Q: What does HSEsol give for the (010) surface of CdGePAs (Cc) (16.5 Å film)?
A: The ionization energy is 5.55 eV.

Q: What does HISS give for the (11-20) surface of CsAgTeCl6 (P312) (6.9 Å film)?
A: The ionization energy is 7.80 eV.

Task: estimate the r2SCAN result for the (010) surface of InGa3N3As (Cm) (7.0 Å film).
Answer: ionization energy 5.31 eV

Task: estimate the HSE06 result for a (11-20) thin film of ordered YAs0.5Sb0.5 (about 8 Å thick (on the ordered crystal's own axes)).
Answer: ionization energy 3.95 eV

Task: estimate the HSE06@PBE result for an ultrathin sheet of ordered SnSe0.75S1.25 (remark: doubtful).
Answer: ionization energy 6.75 eV

Task: estimate the r²SCAN+D3(BJ)-ATM result for the (001) surface of KCuS (Pnma) (15.5 Å film).
Answer: ionization energy 3.64 eV

Task: estimate the HSE06 result for the (010) surface of Ti3Pt2NiSi3 (Imm2) (12.2 Å film).
Answer: ionization energy 4.59 eV

Task: estimate the HSEsol+SOC result for the (010) surface of ordered PbS0.2Te0.8 (C2/m) (6.7 Å film).
Answer: ionization energy 4.67 eV

Task: estimate the r2SCAN result for the (111) surface of C (Fd-3m) (6.2 Å film, hydrogen-capped).
Answer: ionization energy 3.85 eV

Q: What does HSE06 give for the (110) surface of Cs2RuCl6 (Fm-3m) (3.6 Å film)?
A: The ionization energy is 6.77 eV.

Task: estimate the MGGAC result for a sheet of ZrS2Br2 (P-1) (4 layers) (remark: doubtful: the cell may not be fully relaxed).
Answer: ionization energy 6.64 eV

Q: What does LAK give for the (110) surface of BaAu2Si (I41/amd) (3.8 Å film)?
A: The ionization energy is 3.49 eV.